Computed values

- ZnBe<sub>4</sub>Te<sub>5</sub> (space group No. 82): r2SCAN+rVV10 net magnetization 0.00 μ_B/atom
- indium(I) sulfide (In<sub>2</sub>S) (space group No. 194): r²SCAN calculated E<sub>gap</sub> 0.00 eV
- Ba2Cu2ThSe5 (space group C2/m), elements: metals: HSE (remark: another defect is cheaper) lowest antisite pair formation energy 1.51 eV
- iron(II) nitrate (Fe(NO<sub>3</sub>)<sub>2</sub>) (space group No. 15): r2SCAN+U+rVV10 elastic shear modulus 18 GPa, Young's modulus 47 GPa
- Ti2BN (space group P21/m): r²SCAN volume per atom 10.3 Å³/atom
- Ti8C4N (space group R-3m): r²SCAN E<sub>f</sub> -1.02 eV per atom
- HgZr4N3 (space group P63/mmc), (0001) surface: r²SCAN electron work function 3.90 eV
- Lu<sub>2</sub>UTiO<sub>8</sub> (space group No. 82): HSE E<sub>f</sub> -3.43 eV per atom